Computed values

| Crystal | Symmetry | Case | Method | Lowest optical phonon at the zone centre (negative if imaginary) [cm⁻¹] |
|---|---|---|---|---|
| ordered YSc0.5Ga0.5N2 | Pmmm | - | PBEsol | -220.1 |
| As2GeS4 | R-3m | - | LDA | 49.40 |
| AlPd3Zn2 | Cmmm | on the lattice of Cu3Zn2Al | r²SCAN | 71.91 |
| Ag2CuAsTe4 | I-4 | +1% biaxial strain in the (110) plane | PBEsol | 29.72 |